w-AlN, germanium dopant on an aluminum site complexed with a germanium dopant on an aluminum site, charge +1, spin 1/2, about Cs symmetry, nucleus: Al with 4 N at 1.88 to 1.90 Å, 3.16 Å from the atom with the most spin, mean of 2 alike by r2SCAN on HSE06 geometries (remark: this charge is never the stable one; the isotropic part lacks core polarization) → a_iso(²⁷Al) 13.8 MHz, axial part b of the aluminum-27 hyperfine interaction (A∥ = A_iso + 2b) 0.81 MHz